We ran LMBJ on TlSbTeO6 (P312) (+1% biaxial strain in the (0001) plane) and found that its calculated energy band gap is 2.54 eV.
We ran r2SCAN0 on AlBNP (Pmc2<sub>1</sub>, no. 26) and found that its calculated energy band gap is 2.47 eV.